Simulation summary

r²SCAN predicts that InAlN2(110) [Pna2_1] (terminated by InN over InN, from the bulk band edges) has an IP of 5.65 eV.